| compound | space group | system | method | remark | result |
|---|---|---|---|---|---|
| trigonal TiSi4TaC6 | P3m1, no. 156 | ε_biax = +2.4% in the (10-10) plane, all other strains zero | r2SCAN meta-GGA | doubtful | electron-phonon coupling parameter 0.723; electron MFP at room temperature 3.271 nm |
| orthorhombic ordered Hf0.25Ti0.75N | Pmmm, no. 47 | - | r2SCAN meta-GGA | - | electron-phonon coupling parameter 0.777; electron MFP at room temperature 3.421 nm |
| orthorhombic Ti3In | Pmmn, no. 59 | - | DFT (PBEsol) | - | electron-phonon coupling parameter 0.404; electron MFP at room temperature 2.646 nm |
| Al5Ga | Cmmm | - | r2SCAN meta-GGA | - | electron-phonon coupling parameter 0.467; electron MFP at room temperature 18.05 nm |
| tetragonal Ru2AuAl3 | P4/mmm, no. 123 | lattice parameters set to Ru2CuAl3 values | DFT (PBEsol) | doubtful | electron-phonon coupling parameter 0.152 |
| orthorhombic V3B4 | Immm, no. 71 | lattice parameters set to Ti3B4 values | DFT (PBEsol) | - | electron-phonon coupling parameter 0.343; electron MFP at room temperature 5.719 nm |
| orthorhombic NbW | Cmmm, no. 65 | - | r2SCAN meta-GGA | - | electron-phonon coupling parameter 0.299; electron MFP at room temperature 14.09 nm |
| Rh7Sn | Fm-3m | - | r2SCAN meta-GGA | - | electron-phonon coupling parameter 0.381; electron MFP at room temperature 6.206 nm |